Compound  Symmetry  Case  Functional  Remark  Result
InGaZnO4 in a low-density amorphous state at 5.53 g/cm³  -  O atom (bonded to 2 In and 1 Zn at 1.97 to 2.15 Å), quenched, defect-free, sample ID 1  HSE06 on r2SCAN geometries  such values missed their lab check; a learned potential made the glass  ¹⁷O quadrupolar coupling constant C_Q 5.91 MHz
ZrO2, tetragonal, S.G. P42/nmc, 6.25% of cation sites occupied by Si  -  in-plane lattice fixed to the polar phase's (001) plane at +2% biaxial strain, most stable orientation of this phase, one Zr30Si2O64 special quasirandom structure  DFT (LDA)  not checked against measurements; the tetragonal cell is distorted, and is tetragonal only on average  shortest cell edge in the pseudocubic setting 4.965 Å; b_pc (a_pc ≤ b_pc ≤ c_pc) 5.104 Å; largest pseudocubic lattice parameter 5.342 Å
the reaction CH3C(C)CH* → CH3CC* + CH* on Mo(110)  -  -  r2SCAN+rVV10//rev-vdW-DF2  the same calculation in rev-vdW-DF2 missed its lab check  activation energy from the adsorbed reactant 0.48 eV
EtSH adsorbed on amorphous SiO2 with 4.1 F per nm²  -  undissociated, 0.69 molecules/nm²  rev-vdW-DF2//r2SCAN+rVV10  not checked against measurements; one small patch, and a learned potential made the glass; the surface is metastable, as it has a lower form  E_ad (negative values indicate attraction to the surface) -0.41 eV
β-Si3N4(0001) surface with 6.0 NH2 and 6.0 NH groups per nm²  -  I atom (in H2ISi; bonded to Si) of the adsorbed product of the step N-H* + SiH2I2 → N-SiH2I* + HI, areal coverage of 0.67 per square nanometer  HSE06 ΔSCF on r2SCAN+rVV10 geometries  its lab check passed, but had no case like this; the product may have lower forms  iodine 3d5/2 ionisation energy referred to the adsorbate-free surface's vacuum level after calibration against a single measured line 624.49 eV
slab of Si(100)-(2×1) with each dimer atom capped by one H and 1.7 caps per nm² subsequently exchanged for Cl  -  recoil ejection of Cl from the surface, momentum imparted along the outward normal to the topmost atom, Cl, held to the surface by 1 Cl-Si bond, 1.18 nm² surface cell at 0 K  r2SCAN molecular dynamics  not checked against measurements  estimated final outward KE of ejected Cl following a recoil of 5.013 eV 0.13 eV; estimated final outward KE of ejected Cl following a recoil of 6.092 eV 1.44 eV
4H-carborundum  P63mc  B_{C}, 4H polytype, charge +1, spin 1, on the quasi-cubic site of C, about Cs symmetry, nucleus: Si with 3 C at 1.88 to 1.89 Å and 1 B at 1.93 Å, 1.93 Å from the atom with the most spin  hybrid DFT (HSE06)  the ground state is unsure; the isotropic part lacks core polarization  isotropic hyperfine interaction with the ²⁹Si nucleus 18.2 MHz; ²⁹Si anisotropic hyperfine parameter b (with A∥ = a + 2b) 0.37 MHz
CCHCHCCC/Ru(10-11)  -  -  rev-vdW-DF2  -  adsorbate net charge from Bader charge analysis -1.45 e; adsorption-induced work function shift Δφ for a surface area of 0.93 nm² per adsorbate -0.50 eV; highest unscaled harmonic adsorbate frequency ω_max 3078 cm^-1
ferroelectric orthorhombic hafnium dioxide  -  H_{i}, ground-state structure at each charge state q  hybrid DFT (HSE06)  not checked against measurements  Fermi level above E_V at which the stable charge state changes between +1 and -1, for a hydrostatic volume change of -1.5% 4.073 eV; Fermi level above E_V at which the stable charge state changes between +1 and -1, for a hydrostatic volume change of +1.5% 4.046 eV; thermodynamic transition level ε(+1/-1) relative to the valence band maximum under -2% biaxial strain in the (001) plane 4.012 eV; thermodynamic transition level ε(+1/-1) relative to the valence band maximum under +2% biaxial strain in the (001) plane 4.058 eV; ε(+1/-1) − E_VBM under [100] uniaxial stress at -1% strain 4.021 eV; ε(+1/-1) − E_VBM under [100] uniaxial stress at +1% strain 4.090 eV
neutral Sr atom interacting with a neutral In atom in vacuum  -  lowest-energy state found, classical scattering from the repulsive branch, as a function of c.m. collision energy  scalar-relativistic CCSD(T)  not checked against measurements  cross section for momentum transfer at an energy of 100 eV 5.30 Å²; cross section for momentum transfer at an energy of 300 eV 3.24 Å²; cross section for momentum transfer at an energy of 1000 eV 1.81 Å²; cross section for momentum transfer at an energy of 3000 eV 0.954 Å²
parallel-aligned SnS2 homobilayer with AbC/AbC registry  -  stacking written from the bottom layer up, anion sites capitalized  optB86b-vdW  not checked against measurements; sensitive to the choice of valence shells  interlayer spacing d (between the facing atomic planes) 2.928 Å
cleavage of the Ge–O bond of Ge(OH)3-OH by HF in the presence of H3O⁺ in water  -  3 extra explicit H2O, [preassociated etchant] = 1 M, associative mechanism  LC-ωPBE-D3(BJ)/SMD//B3LYP-D4  this method missed its lab check; in ωB97M-V/SMD it lies below a neighboring minimum, so is no barrier from that side  TS2 free energy referenced to the free reactants (H-transfer step, T = 25 °C) 16.7 kJ mol⁻¹
polar orthorhombic (Pca21) HfO2 with Al on 12.5% of the cation sites and compensating vacancies on 3.12% of the O sites  -  (001) film at -2% biaxial strain, one quasi-random Hf28Al4O62 cell  r2SCAN+rVV10  a more distorted form of the stress-free polar phase is lower  average QTAIM atomic charge of Al 2.59 e; average QTAIM atomic charge of Hf 2.72 e; average QTAIM atomic charge of O -1.39 e
neutral Tc atom interacting with a neutral Bi atom in vacuum  -  lowest electronic state found, interaction energy divided by the bare nuclear Coulomb repulsion  scalar-relativistic r2SCAN  not checked against measurements  screening function χ at an internuclear separation of 0.4 Å 0.0627; screening function χ at an internuclear separation of 0.45 Å 0.0493; screening function χ at an internuclear separation of 0.5 Å 0.0395; screening function χ at an internuclear separation of 0.6 Å 0.0264; screening function χ at an internuclear separation of 0.7 Å 0.0179; screening function χ at an internuclear separation of 0.8 Å 0.0122
WSi2  I4/mmm  F on Si's site  RPBE  not checked against measurements  formation energy above that of the most favorable F site, at the W-rich extreme where the formation energy of a native defect falls to zero 0.00 eV; formation energy above that of the most favorable F site, at the Si-rich extreme where the formation energy of a native defect falls to zero 2.83 eV; formation energy relative to the most stable F site, at the midpoint of the chemical potential range 0.00 eV
bare CoSi2(111), ending in a Si-Co-Si trilayer  -  reaction SiMe3(NMe2) → C5H14NSi* + H* (by C-H scission; SiMe3(NMe2) = (dimethylamino)trimethylsilane), 1.10 nm² cell, gas at 10 Pa  transition-state theory on optB88-vdW//r2SCAN+rVV10  r2SCAN+rVV10 missed its lab check on sticking probabilities; assumes that the H is carried off  log10 of net reaction events per site per second at 150 °C, disregarding competing reactions 3.8; log10 of net reaction events per site per second at 250 °C, disregarding competing reactions 3.1; log10 of net reaction events per site per second at 350 °C, disregarding competing reactions 2.6; log10 of net reaction events per site per second at 450 °C, disregarding competing reactions 2.3
gas-phase reaction Al(C2H5)2(MeCp) → AlH(C2H5)(MeCp) + C2H4  -  -  r2SCAN-D4//PBE0-D3(BJ)  the same calculation in ωB97M-V missed its lab check  reaction enthalpy at 298 K 118.4 kJ mol⁻¹